First-principles data

orthorhombic InAl2N3 (space group Cmc21), uniaxial [001] strain of +0.75%; r²SCAN+rVV10; electron effective mass 0.25 mₑ